Calculations on ULi₁₂N₆ (R-3) with r2SCAN meta-GGA yield an EFG tensor eigenvalue Vzz for U of -3.47 ×10²¹ V/m², an EFG asymmetry (U) of 0.00, an EFG tensor eigenvalue Vzz for N of 1.28 ×10²¹ V/m², an EFG asymmetry (N) of 0.29, an abs(CQ) for N of 0.634 MHz and a max. NQR freq. (N) of 0.521 MHz.